Calculated properties

## monoclinic hafnium oxide (P21/c), Hf-site Lu neighboring Hf-site Y, charge -1, spin 1/2, about C1 symmetry
HSE results
remark: this charge is never the stable one
total spin population on the Hf atoms: -0.02 electrons
total spin population on the Lu atoms: 0.00 electrons
total spin population on the O atoms: 1.03 electrons
total spin population on the Y atoms: -0.01 electrons

## HZO (Pc), Hf-site Ta neighboring a missing O atom, polar orthorhombic phase, Hf and Zr in alternate (001) planes, charge -2, spin 1/2, on the O site with 1 Hf and 2 Zr at a mean 2.11 Å, about C1 symmetry
PBEsol on HSE06 geometries results
total spin population on the Hf atoms: 0.01 electrons
total spin population on the O atoms: 0.23 electrons
total spin population on the Ta atoms: 0.51 electrons
total spin population on the Zr atoms: 0.25 electrons